Simulation summary

| crystal | symmetry | system | method | remark | mean density of states in a window of roughly ±0.4 eV centred on EF [states/eV per atom] | strain-induced change in total energy [meV/atom] | shear component of the stress tensor [GPa] |
|---|---|---|---|---|---|---|---|
| W2TiMoSe8 | Pmm2 | +1.5% shear strain between [010] and [100] | GFN1-xTB (tight binding) | doubtful: it relaxed to a cell whose proportions differ from the given one's by over 8% | 0.429 | 0.092 | 0.100 |